Calculated properties

Compound & Case & Theory & Remark & Shortest bond length Pt-Pt [Å] & Longest bond length Pt-Pt [Å] & Bond length Pt-F (to the adsorbate) [Å] \\
\hline
bare Pt(111) & surface Pt atom (bonded to 9 Pt, and to F of the adsorbate; 0.1 Å above the adsorbate-free surface's top heavy atom; one of 2 alike) beside reacted XeF2 (split into Xe (on Pt) and 2 × F (on Pt)), coverage 0.94 per nm² & r2SCAN+rVV10 & other products may be lower & 2.78 & 2.82 & 1.95 \\